We ran r²SCAN on manganese on the vanadium site (site 2 of 3) in CrV5 [Cmmm, #65] (with 5% manganese) and found that its lattice parameter a is 4.084 Å, its b-axis length is 12.74 Å, its lattice parameter c is 2.941 Å, its average distance from the dopant site to its 14 nearest neighbors is 2.702 Å and its relative change in volume per atom is -1.160 %.

We ran r²SCAN on Mg substituting for Na (4-fold site) in Na10SrSn12 [I-43m] (1 in 20) and found that its lattice parameter a is 11.22 Å, its average distance from the dopant site to its 4 nearest neighbors is 3.011 Å and its relative change in volume per atom is -1.115 %.

When niobium on the scandium site in In3Zn3Sc2 [Pmmm, #47] (sublattice concentration 1/8) is calculated with r²SCAN, the lattice parameter a is 4.235 Å, the b-axis length is 4.258 Å, the lattice parameter c is 8.446 Å, the average distance from the dopant site to its 12 nearest neighbors is 2.962 Å and the relative change in volume per atom is -1.364 %.

When Ga4SiO8 [C2/m, #12] is calculated with HSE, the lattice parameter a is 12.32 Å, the b-axis length is 2.940 Å, the lattice parameter c is 9.309 Å, the volumetric mass density is 5.312 g/cc, the mean nearest-neighbour (NN) spacing is 1.818 Å and the angle β between the conventional lattice vectors a and c is 126.3 deg.

When Sn2Ga3Au8 [C2/m, #12] is calculated with r²SCAN, the lattice parameter a is 13.85 Å, the b-axis length is 7.840 Å, the lattice parameter c is 5.051 Å, the volumetric mass density is 12.51 g/cc, the mean nearest-neighbour (NN) spacing is 2.619 Å and the angle β between the conventional lattice vectors a and c is 101.8 deg.

We ran r²SCAN on Mn3Ni [P63/mmc] and found that its lattice parameter a is 4.927 Å, its lattice parameter c is 3.935 Å, its volumetric mass density is 8.974 g/cc, its mean nearest-neighbour (NN) spacing is 2.392 Å and its shortest nearest-neighbor distance is 2.369 Å.

When selenium on the sulfur site (4-fold site) in Co8RuS8 [I4/mmm, #139] (sublattice concentration 1/16) is calculated with r²SCAN, the lattice parameter a is 6.943 Å, the lattice parameter c is 9.825 Å, the average distance from the dopant site to its 4 nearest neighbors is 2.220 Å and the relative change in volume per atom is 1.159 %.

We ran r²SCAN on fluorine on the boron site in AlB2-type niobium diboride [P6/mmm, #191] (sublattice concentration 1/16) and found that its lattice parameter a is 3.150 Å, its lattice parameter c is 3.335 Å, its average distance from the dopant site to its 3 nearest neighbors is 1.924 Å and its relative change in volume per atom is 3.418 %.

We ran r²SCAN on AgS2 [Cc, #9] and found that its lattice parameter a is 6.385 Å, its b-axis length is 11.13 Å and its lattice parameter c is 7.861 Å.

We ran r²SCAN on iodine on the tellurium site (site 2 of 2) in Nb2Te [C2/m, #12] (sublattice concentration 1/12) and found that its lattice parameter a is 14.76 Å, its b-axis length is 3.564 Å, its lattice parameter c is 9.573 Å, its average distance from the dopant site to its 6 nearest neighbors is 2.928 Å and its relative change in volume per atom is 0.187 %.

When CuMn4GaSe8 [I-4m2] is calculated with r²SCAN, the lattice parameter a is 7.504 Å and the lattice parameter c is 10.61 Å.

When Te substituting for Ag in chalcopyrite AgGaS2 [I-42d] (25% Te) is calculated with r²SCAN, the lattice parameter a is 5.979 Å, the lattice parameter c is 9.953 Å, the average distance from the dopant site to its 4 nearest neighbors is 2.867 Å and the relative change in volume per atom is 3.238 %.

When Sn3Se4 [R-3m, #166] is calculated with r2SCAN+rVV10, the lattice parameter a is 4.040 Å and the lattice parameter c is 39.30 Å.

When vanadium on the tantalum site in 1T-tantalum disulfide (sublattice concentration 1/9) is calculated with r2SCAN+D3(BJ), the lattice parameter a is 3.374 Å, the lattice parameter c is 5.903 Å, the average distance from the dopant site to its 6 nearest neighbors is 2.448 Å and the relative change in volume per atom is 0.348 %.

We ran GGA-PBEsol on TlRbS [C2/m, #12] and found that its lattice parameter a is 12.47 Å, its b-axis length is 4.490 Å, its lattice parameter c is 7.719 Å, its volumetric mass density is 5.184 g/cc, its mean nearest-neighbour (NN) spacing is 2.960 Å and its angle β between the conventional lattice vectors a and c is 107.4 deg.

When cadmium on the copper site (next to 1 Co, 1 Cu and 6 Sn) in Sn6Cu3Au2Co [P3m1, #156] (sublattice concentration 1/9) is calculated with r²SCAN, the lattice parameter a is 4.167 Å, the lattice parameter c is 15.88 Å, the average distance from the dopant site to its 8 nearest neighbors is 2.833 Å and the relative change in volume per atom is 2.136 %.